DFT results

- (100) GeSiO4 surface (space group Cmmm, No. 65), 6.1 Å film: DFT (PBEsol) conduction band minimum below the vacuum level 4.94 eV
- (001) BC8 carbon surface, 8.9 Å film, hydrogen-capped: DFT (PBEsol) conduction band minimum below the vacuum level 0.93 eV
- (11-20) HgCd2S2Se surface (space group P3m1, No. 156), 6.3 Å film: DFT (PBEsol) conduction band minimum below the vacuum level 4.30 eV
- (100) Sn2GeSiO8 surface (space group Cmm2, No. 35), 9.6 Å film: SCAN conduction band minimum below the vacuum level 6.06 eV